Calculated properties

[HSE06 on r²SCAN+rVV10 geometries] monoclinic (P21/c) ZrO2 with Sn on 3.12% of the cation sites, stress-free, one quasi-random Zr31SnO64 cell (remark: not checked against measurements): energy relative to the polar Pca21 phase = -59.7 meV per formula unit